Computed values

1. MoCr5AlGa (Pmm2), +2.4% biaxial strain in the (001) plane: r2SCAN meta-GGA cell parameter a 4.725 Å, b-axis lattice constant 4.729 Å, lattice constant c 4.590 Å, crystal density 7.328 g/cc, perpendicular strain ε⊥ along the (001) normal -1.407 %
2. SiSb (#160): rVV10 volume 29 Å^3/atom
3. Cu2Al5 (R-3m): DFT (PBEsol) volume 15 Å^3/atom
4. PbHg2ZnSe4 (#6): DFT (PBEsol) volume 29 Å^3/atom